At the PET-OMAD-S (machine-learned potential) level, Cd₄MgTe₅ in R3̄m shows a shear modulus (VRH average) of 22.65 GPa, a modulus of elasticity (Hill average) of 59.10 GPa, a second-order elastic constant C11 of 79.39 GPa, a second-order elastic constant C12 of 32.14 GPa, a second-order elastic constant C13 of 39.85 GPa and a second-order elastic constant C33 of 71.04 GPa. According to PET-OMAD-S (machine-learned potential), YRuIr in Imma has a shear modulus (VRH average) of 64.11 GPa, a modulus of elasticity (Hill average) of 172.5 GPa, a VRH Poisson's ratio of 0.345, a longitudinal sound speed in the polycrystalline material of 4.712 km/s, an isotropic aggregate V_S of 2.291 km/s and a Θ_D (elastic) of 296.2 K. At the MACE-MPA-0 (machine-learned potential) level, Ge₃Pb₂C₃ in Fmm2 shows a shear modulus (VRH average) of 31.39 GPa, a modulus of elasticity (Hill average) of 83.59 GPa, a VRH Poisson's ratio of 0.332, a longitudinal sound speed in the polycrystalline material of 3.944 km/s, an isotropic aggregate V_S of 1.979 km/s and a Θ_D (elastic) of 255.5 K. According to PBEsol, CuHgGaTe₃ in Cm has a shear modulus (VRH average) of 20.80 GPa, a modulus of elasticity (Hill average) of 54.87 GPa, a VRH Poisson's ratio of 0.319, a longitudinal sound speed in the polycrystalline material of 3.389 km/s, an isotropic aggregate V_S of 1.748 km/s and a Θ_D (elastic) of 189.4 K. At the PET-MAD-S 1.6 (machine-learned potential) level, BaMg₄Ga₂Si in P4/mmm shows a shear modulus (VRH average) of 31.40 GPa, a modulus of elasticity (Hill average) of 76.61 GPa, a second-order elastic constant C11 of 79.51 GPa, a second-order elastic constant C12 of 31.29 GPa, a second-order elastic constant C13 of 26.35 GPa and a second-order elastic constant C33 of 83.18 GPa. According to PET-MAD-S 1.6 (machine-learned potential), Ba₂Ca₃Ge in R3̄m has a shear modulus (VRH average) of 6.19 GPa, a modulus of elasticity (Hill average) of 16.41 GPa, a second-order elastic constant C11 of 23.10 GPa, a second-order elastic constant C12 of 14.00 GPa, a second-order elastic constant C13 of 9.62 GPa and a second-order elastic constant C33 of 28.22 GPa. At the SevenNet-0 (machine-learned potential) level, TaTiW2 in Fm-3m shows a shear modulus (VRH average) of 37.66 GPa, a modulus of elasticity (Hill average) of 106.7 GPa, a second-order elastic constant C11 of 267.6 GPa, a second-order elastic constant C12 of 184.4 GPa, a second-order elastic constant C44 of 35.25 GPa and a VRH Poisson's ratio of 0.416. According to MACE-MPA-0 (machine-learned potential), Sc2SeS in P63/mmc has a shear modulus (VRH average) of 48.98 GPa, a modulus of elasticity (Hill average) of 122.6 GPa, a second-order elastic constant C11 of 136.1 GPa, a second-order elastic constant C12 of 47.97 GPa, a second-order elastic constant C13 of 57.82 GPa and a second-order elastic constant C33 of 142.7 GPa. At the SevenNet-0 (machine-learned potential) level, ScIn₂N₃ in P3̄m1 shows a shear modulus (VRH average) of 71.91 GPa, a modulus of elasticity (Hill average) of 187.7 GPa, a second-order elastic constant C11 of 278.6 GPa, a second-order elastic constant C12 of 120.4 GPa, a second-order elastic constant C13 of 95.18 GPa and a second-order elastic constant C33 of 269.1 GPa. At the PBEsol level, In₃AlAs₂Bi₂ in P3m1 shows a shear modulus (VRH average) of 16.70 GPa, a modulus of elasticity (Hill average) of 44.54 GPa, a second-order elastic constant C11 of 65.42 GPa, a second-order elastic constant C12 of 33.99 GPa, a second-order elastic constant C13 of 29.84 GPa and a second-order elastic constant C33 of 85.10 GPa. At the GAM level, CsKSb2SSe3 in P1 shows a shear modulus (VRH average) of 4.52 GPa, a modulus of elasticity (Hill average) of 11.68 GPa, a highest Γ-point phonon frequency of the simulation cell of 351.8 cm⁻¹, a VRH Poisson's ratio of 0.292, a longitudinal sound speed in the polycrystalline material of 2.093 km/s and an isotropic aggregate V_S of 1.135 km/s. At the PET-OMAD-S (machine-learned potential) level, MgSnP2 in I-42d shows a shear modulus (VRH average) of 25.72 GPa, a modulus of elasticity (Hill average) of 67.24 GPa, a second-order elastic constant C11 of 79.82 GPa, a second-order elastic constant C12 of 45.90 GPa, a second-order elastic constant C13 of 48.21 GPa and a second-order elastic constant C33 of 79.01 GPa.